## adlayer of atomic Cl on Si-terminated PtSi(011) (axes b < a < c), 1.58 nm² cell
rev-vdW-DF2 results
remark: the surface itself rearranges; lies above a mixture of thinner and denser layers in rev-vdW-DF2
Φ at 8.9 adsorbates per nm²: 5.62 eV
adsorbate Bader charge, averaged over the adlayer, at 8.9 adsorbates/nm²: -0.65 e

## β-Si3N4, H–Al defect pair (H_i–Al_Si), charge 0, C1 symmetry, local vibrational mode: the highest of 5, mainly a stretch of N-H
RPBE at r2SCAN's lattice results
remark: rough, as the stretch pulls hard on its neighbours
harm. freq.: 2620 cm-1

## bare Mo(110), reaction Hf(NMe2)4 → C8H23HfN4* + H* (by C-H scission; Hf(NMe2)4 = tetrakis(dimethylamido)hafnium) at a full inhibitor layer of butylphosphonic acid (bound by BuPO3H2 → PC4H10O3* + ½ H2; 5.9 per nm²), less one molecule per cell,, 1.54 nm² cell, gas at 10 Pa
transition-state theory on rev-vdW-DF2//r2SCAN+rVV10 results
remark: not checked against measurements; a structure isn't fully relaxed; from a constrained structure, not a true saddle; the inhibitors move aside, over an unknown barrier; the reference layer relaxed to a lower form; with estimated vibrations
log10 of the rate constant from the adsorbed state in s⁻¹ at 250 °C: -61.7

## dissociative electron capture by gaseous CH2F to give CH2⁻ and atomic fluorine
ωB97M-V//ωB97X-D3(BJ) results
remark: not checked against measurements
reaction threshold energy from thermochemistry at 0 K: 4.51 eV

## TiAl on Al-terminated γ-TiAl(110) (thermal ALD, dosing order: Ti(N(CH3)2)4, Al(CH3)3, H2), doses: 10 Pa for 2 s then 100 Pa for 10 s then 100 Pa for 10 s, with 5 s purges
a mean-field microkinetic model on RPBE//rev-vdW-DF2 (worse than guessing on published processes) results
remark: this model missed its lab check; the model has no sink for the precursor's carbon, so any that stays limits growth; saturation is unsure, as dense layers rebuild the surface; no growth of TiAl, with solid TiC favoured; that may be false, as this functional puts deposition too far uphill
net GPC (Al, 100 °C): 0.00 atoms/nm²
net GPC (Ti, 100 °C): 0.00 atoms/nm²

## amorphous indium-gallium oxide (3:1 In:Ga), O atom (bonded to 4 In; 3.64 Å from the defect) at an O vacancy holding one H (charge -1; as H on metal; the missing O was bonded to 4 In; nearest metals Ga at 1.6 Å, In at 2.2 Å, In at 2.3 Å, In at 2.6 Å and In at 3.7 Å)
LAK on r2SCAN geometries results
remark: such values missed their lab check; a learned potential made the glass; it may ionize in a larger cell; metals trap two of the electrons, and in HSE06 such forms are almost never as stable as charge +1
¹⁷O quadrupole coupling constant (C_Q): 2.65 MHz

## amorphous In-Ga-Zn oxide (In:Ga:Zn = 2:2:1), O atom (bonded to 1 In, 1 Ga and 1 Zn; 2.65 Å from the defect) at interstitial H (charge -1; as H on metal; nearest metals In at 1.9 Å, In at 2.0 Å, In at 2.2 Å, Zn at 2.9 Å and Ga at 3.2 Å)
r2SCAN results
remark: not checked against measurements; a learned potential made the glass; usually not the lowest form at this charge; without the cell's charged background, about 0.2 eV higher per unit of positive charge; with the core hole its sign may differ
O 1s XPS binding energy shift (initial-state approximation) referenced to the mean of all O sites in the defect-free film: -0.68 eV
O 1s binding energy shift without final-state effects, relative to the same atom in the absence of the defect: -0.29 eV

## molybdenum–palladium neutral-atom pair in isolation, lowest electronic state found, relative to the separate atoms
scalar-relativistic MP2 results
remark: not checked against measurements; less sure, as one determinant describes the pair poorly
interaction energy at a separation of 1.8 Å: 2.611 eV
interaction energy at a separation of 2 Å: -0.256 eV
interaction energy at a separation of 2.2 Å: -0.585 eV